| crystal | symmetry | case | method | remark | result |
|---|---|---|---|---|---|
| 4H-SiC | - | P-H pair (P$_\text{Si}$–H$_\text{i}$), ground-state configuration in each charge state | HSE06 | the pair may not be bound; not checked against measurements | change in formation energy at a hydrostatic volume change of -1.5% (charge +2, Fermi level at the valence band top) -8 meV; change in formation energy at a hydrostatic volume change of +1.5% (charge +2, Fermi level at the valence band top) 6 meV; change in formation energy at -2% biaxial strain in the (001) plane (charge +2, Fermi level at the valence band top) 111 meV; change in formation energy at -1% strain under uniaxial stress along [100] in the most favourable orientation (charge +2, Fermi level at the valence band top) 106 meV; change in formation energy at +1% strain under uniaxial stress along [100] in the most favourable orientation (charge +2, Fermi level at the valence band top) 49 meV |
| β-Ga$_{2}$O$_{3}$ | C2/m | Li-vacancy pair (Li$_\text{Ga}$–V$_\text{O}$), ground-state configuration in each charge state | HSE06 | the supercell may bias an open shell's anisotropy; not checked against measurements | change in formation energy at a hydrostatic volume change of -1.5% (charge +1, Fermi level at the valence band top) 49 meV; change in formation energy at a hydrostatic volume change of +1.5% (charge +1, Fermi level at the valence band top) -62 meV; change in formation energy at -2% biaxial strain in the (001) plane (charge +1, Fermi level at the valence band top) 99 meV; change in formation energy at +2% biaxial strain in the (001) plane (charge +1, Fermi level at the valence band top) -116 meV; change in formation energy at -1% strain under uniaxial stress along [100] (charge +1, Fermi level at the valence band top) -2 meV; change in formation energy at +1% strain under uniaxial stress along [100] (charge +1, Fermi level at the valence band top) -4 meV |
| alpha-Al$_{2}$O$_{3}$ | R-3c | Ta replacing Al, ground-state configuration in each charge state | HSE06 | the supercell may bias an open shell's anisotropy; not checked against measurements | change in formation energy at a hydrostatic volume change of -1.5% (charge +1, Fermi level at the valence band top) 235 meV; change in formation energy at a hydrostatic volume change of +1.5% (charge +1, Fermi level at the valence band top) -226 meV; change in formation energy at -2% biaxial strain in the (001) plane (charge +1, Fermi level at the valence band top) 572 meV; change in formation energy at +2% biaxial strain in the (001) plane (charge +1, Fermi level at the valence band top) -342 meV; change in formation energy at -1% strain under uniaxial stress along [100] in the most favourable orientation (charge +1, Fermi level at the valence band top) 78 meV; change in formation energy at +1% strain under uniaxial stress along [100] in the most favourable orientation (charge +1, Fermi level at the valence band top) -76 meV |
| wurtzite ZnO | P63mc | Ge on Zn's site, in its lowest form at each charge | HSE06 | not checked against measurements | change in formation energy at a hydrostatic volume change of -1.5% (charge +2, Fermi level at the valence band top) 76 meV; change in formation energy at a hydrostatic volume change of +1.5% (charge +2, Fermi level at the valence band top) -80 meV; change in formation energy at -2% biaxial strain in the (001) plane (charge +2, Fermi level at the valence band top) 167 meV; change in formation energy at +2% biaxial strain in the (001) plane (charge +2, Fermi level at the valence band top) -181 meV; change in formation energy at -1% strain under uniaxial stress along [100] (charge +2, Fermi level at the valence band top) 57 meV; change in formation energy at +1% strain under uniaxial stress along [100] (charge +2, Fermi level at the valence band top) 7 meV |